Simulation summary

With GGA-PBEsol, we obtain for a neutral Va_Al center (next to 4 Al, 4 Cu and 4 Mn) in Mn3CuAl4 [P4/mmm, No. 123] (32-atom cell, from the pure elements) a formation enthalpy of 2.14 eV.

With LDA, we obtain for a Ni_Pt center (site 1 of 2) in Co5Pt2Pd [R3m, No. 160] (25% Ni) a density of states N(E) averaged over approximately E_F ± 0.4 eV of 1.154 states/eV per atom, a spin polarization P close to the Fermi level of -59.88 %, a total magnetic moment per cell of 19.41 μ_B and a largest on-site spin moment of 1.853 μ_B.